Simulation summary

interstitial Zr inside the layer in free-standing monolayer 1T-ZrS2 by r2SCAN+rVV10 (remark: a carrier spreads over the cell; the same atoms are lower as another defect; such values missed their lab check) -> (+/0) defect level above the top of the valence band 1.35 eV, donor ionization energy (+/0) 0.19 eV, (+1/0) charge transition level relative to the vacuum level -5.45 eV
Al-for-Ir substitution in amorphous Ir45Ta55, mean over sites by r2SCAN (remark: a learned potential made the glass) -> Bader charge of Al 1.65 e, QTAIM atomic volume of Al 7.2 Å3, magnetic moment per Al atom 0.0 Bohr magnetons, distance from Al to its nearest neighbor 2.50 angstrom
reaction iPr-dad* → CH3CH(CH3)NCHCHNC(CH3)CH3* + H* on Al/Ni-terminated NiAl(110), iPr-dad: 1,4-diisopropyl-1,4-diazabutadiene by r2SCAN+rVV10//rev-vdW-DF2 (remark: not checked against measurements) -> ΔE_rxn (species adsorbed separately) -0.02 eV
gaseous Sc(OH)3⁺, doublet, cation of: trihydroxoscandium by ωB97X-D3(BJ) -> vibrational zero-point energy 1.018 eV, lowest harmonic vibrational frequency 101 cm^-1, highest normal-mode frequency (harmonic) 3924 cm^-1
reaction [Cr(H2O)6]³⁺ + C3H4N2 ⇌ [Cr(C3H4N2)(H2O)5]³⁺ + H2O in aqueous solution, ligand, in any protonation state: imidazole by PBE0-D3(BJ)/SMD//B3LYP-D4 with 12 explicit outer waters (remark: the same calculation in ωB97M-V/SMD missed its lab check; the method's mean absolute error on like measurements is 2.2 log units) -> base-10 logarithm of the binding constant K at 25 °C 5.3
gaseous GaH2, name: gallium dihydride by binary-encounter-Bethe (BEB) theory on Hartree-Fock orbitals with an ωB97M-V threshold (remark: not checked against measurements) -> electron-impact total ionization cross section (TICS) at 8 eV 0.00855 Å², electron-impact total ionization cross section (TICS) at 10 eV 0.337 Å², electron-impact total ionization cross section (TICS) at 12 eV 0.684 Å², electron-impact total ionization cross section (TICS) at 15 eV 1.37 Å², electron-impact total ionization cross section (TICS) at 20 eV 2.44 Å², electron-impact total ionization cross section (TICS) at 30 eV 3.62 Å²
amorphous SiO2 surface with an OH density of 4.1 nm⁻², reaction [C2H3O2]* + AlMe3 → Me* + [C2H3O2]AlMe2 (AlMe3 = trimethylaluminium) at a full inhibitor layer of acetic acid (bound by AcOH + OH* → C2H3O2* + H2O; 3.4 per nm²), less one molecule per cell,, 1.45 nm² cell by optB88-vdW//r2SCAN+rVV10 (remark: not checked against measurements; from a constrained structure, not a true saddle; one patch of a glass that a learned potential made; the slab has a lower form) -> ETS relative to the separated reactants -0.06 eV, activation barrier from the adsorbed state 1.08 eV
amorphous Si3N4 with 4.3 NH2 and 4.3 NH per nm², reaction Mo(CO)6 → Mo(CO)5* + CO at a full inhibitor layer of acetic acid (bound by AcOH + NH2* → C2H3O2* + NH3; 4.3 per nm²), 1.16 nm² cell by rev-vdW-DF2//r2SCAN+rVV10 (remark: not checked against measurements; its edge-sharing tetrahedra may be unusually reactive; one patch of a glass that a learned potential made; the slab has a lower form) -> ETS relative to the separated reactants 1.56 eV, activation barrier from the adsorbed state 2.07 eV, transition-state energy difference between the inhibited and uninhibited surfaces (inhibited − uninhibited, each at its best site) 0.90 eV, ΔE_rxn (separated reactants → adsorbed products) 0.96 eV, net reaction energy with reactants and products at infinite separation 1.09 eV
reaction Ti(CH3)Cl* → TiCl* + CH3* on Al-terminated γ-TiAl(110) by RPBE//rev-vdW-DF2 (remark: this method puts whole depositions too far uphill; may include the slab's own magnetism) -> ΔE_rxn (species adsorbed separately) 0.48 eV
monoclinic As2Se3 (arsenic selenide) [C2/m], Cl_i by r2SCAN+rVV10 with HSE06 band edges (remark: a lower state may be missing; this method missed its lab check) -> most positive stable charge state 1 e, lowest stable charge state -1 e
dissociative attachment process e + AsF2Br → F + AsFBr⁻ in the gas phase by B2GP-PLYP-D3(BJ)//ωB97X-D3(BJ) (remark: not checked against measurements; a ground state's spin is unsure) -> thermochemical threshold at 0 K 3.15 eV
gas-phase electron-impact dissociative ionization e + XeF4 → XeF3⁺ + F + 2e by ωB97M-V//ωB97X-D3(BJ) (remark: not checked against measurements) -> thermochemical threshold at 0 K 12.95 eV